yttrium–tantalum neutral-atom pair in isolation, head-on approach along the lowest potential curve found, at the stated c.m. energy / scalar-relativistic Hartree-Fock (remark: not checked against measurements; lacks spin-orbit coupling, which matters here) / distance of closest approach (at 3 eV): 2.025 Å / distance of closest approach (at 10 eV): 1.728 Å / distance of closest approach (at 30 eV): 1.473 Å / distance of closest approach (at 100 eV): 1.187 Å
Si2N2O in Cmc21, O on N's site next to a vacancy of N, in its lowest form at each charge / HSE06 (remark: not checked against measurements) / change in formation energy at a hydrostatic volume change of -1.5% (charge 0): -36 meV / change in formation energy at a hydrostatic volume change of +1.5% (charge 0): 23 meV / change in formation energy at -2% biaxial strain in the (001) plane (charge 0): 201 meV / change in formation energy at +2% biaxial strain in the (001) plane (charge 0): -330 meV / change in formation energy at -1% strain under uniaxial stress along [100] (charge 0): 11 meV / change in formation energy at +1% strain under uniaxial stress along [100] (charge 0): -22 meV
rutile tin dioxide in #136, v_Sn-Sb_Sn complex, charge -3, atom: Sb with 6 O at 1.89 to 2.07 Å, part of the defect / r2SCAN / Bader charge of Sb (ground state): 3.06 e
Si(100)-(2×1) passivated with one H per dimer atom (two per dimer), etch step (*Si)SiCl3 + Cl2(g) → *SiCl + SiCl4(g) (Cl2 breaking the last Si-Si back bond; once the site has reacted with 2 HCl), cell area 1.18 nm² / r²SCAN+rVV10 / zero-point correction to the adsorption energy before reaction: 0.02 eV